First-principles data

Compound & System & Theory & Remark & Solute energy at the most stable free-surface site on either side of the fracture, relative to substitutional solution in bulk Mo (negative = segregates) [eV] \\
\hline
S segregated at the Σ9 (114)[1$\bar{1}$0] symmetric tilt grain boundary in bcc Mo & solute concentration at the boundary of 1 atom/0.84 nm² & r²SCAN & not checked against measurements & -4.98 \\